Simulation summary

B1 C1 Ru4 Sc2 Si2 (Amm2, no. 38) | DFT-HSE06 | enthalpy of formation -0.7 eV/atom
H4 In3 Te4 Tl1 (P1, no. 1) | MACE-MPA-0+D3(BJ) (machine-learned potential) (remark: doubtful: it relaxed to a cell whose proportions differ from the given one's by over 8%) | enthalpy of formation -0.2 eV/atom
In1 La1 Y1 Zn1 (F-43m, no. 216) | DFT-PBEsol | enthalpy of formation -0.4 eV/atom
As1 Au1 Ba2 (Fm-3m, no. 225) | RPA@r2SCAN | enthalpy of formation -1.1 eV/atom